Simulation summary

Formula  Symmetry  Functional  Remark  Heat of formation [eV/atom]
tetragonal BaMgAgGe2  I-4m2, no. 119  HSE06  doubtful: it includes the strain energy of another functional's geometry  -0.5
cubic CaCu4In  F-43m, no. 216  r2SCAN  -  -0.2
tetragonal Mo4Ru  I4/m, no. 87  r2SCAN+SOC  -  0.1
tetragonal CaZn2Cu4  I4/mmm, no. 139  PBEsol  -  -0.1
VAu  P21/m  BEEF-vdW  -  0.0
monoclinic In4Se3S  Cm, no. 8  rVV10  -  -0.5
tetragonal Ti3WIr2  P4/mmm, no. 123  PBEsol  -  -0.6
orthorhombic Pd8CuAu  Cmmm, no. 65  HSE06  -  -0.1
tetragonal Sc2O2ClBr  P4mm, no. 99  PBEsol  -  -2.9
Cd5S3Te2  Imm2  PET-OMat-S (machine-learned potential)  -  -0.5
trigonal Sr2Zn3  P-3m1, no. 164  rSCAN  doubtful: it includes the strain energy of another functional's geometry  -0.2
trigonal Cd5HgS6  P3m1, no. 156  PET-MAD-S 1.6 (machine-learned potential)  -  -0.7
rhombohedral RbLuIn2I6  R3, no. 146  r2SCAN  -  -1.3
La2Co2I  P-6m2  MACE-MPA-0 (machine-learned potential)  -  -0.7
rhombohedral GaIn6Sb2As5  R3m, no. 160  r2SCAN+SOC  doubtful: it includes the strain energy of another functional's geometry  -0.3
TaPt2  Immm  r2SCAN+SOC  -  -0.8
rhombohedral CdGaAsS  R3m, no. 160  RPA@r2SCAN  -  -0.6
monoclinic Zn5S2SeTe2  Cm, no. 8  LDA  doubtful: it includes the strain energy of another functional's geometry  -0.5
B2In2PAs3  Cm  LDA  doubtful: it includes the strain energy of another functional's geometry  0.2
rhombohedral Zn2Sn2SeTe3  R3m, no. 160  HSE06  doubtful: it includes the strain energy of another functional's geometry  -0.3
trigonal KNaHfF6  P312, no. 149  PBEsol  doubtful: two programs disagree under PBEsol  -3.4
SnSiGe2  C2/m  PET-OMAD-S (machine-learned potential)  -  0.1
trigonal Mg2ZnAs2  P3m1, no. 156  r2SCAN  -  -0.6
triclinic CdHg3H4Br4  P1, no. 1  PET-OMat-S (machine-learned potential)  -  -0.4